First-principles data

* cyclo[C(CCH)CCHCHCH] adsorbed on Ir(211): rev-vdW-DF2 d(C_ads–Ir_surf), shortest 1.99 angstrom, maximum C–C bond distance in the adsorbate 1.49 angstrom
* EtCp adsorbed on Al/Ir-terminated IrAl(110): rev-vdW-DF2 d(C_ads–Ir_surf), shortest 2.21 angstrom, maximum C–C bond distance in the adsorbate 1.52 angstrom